Simulation summary

* a (10-13) grain boundary in Ru with O for its roomy atom: PET-MAD (a learned potential) segregation energy per defect -0.15 eV, excess volume 0.721 Å
* N hop along Si(0)–Si(III)–CH2 (CH2 substituting for O) at the SiO2/Si(110) interface (structure A, entry 19, Si–Si = 2.37 Å, Si–O–Si = 139°) strained by +4.4%: PET-MAD (a learned potential) energy change in the hop 2.16 eV, migration barrier 2.77 eV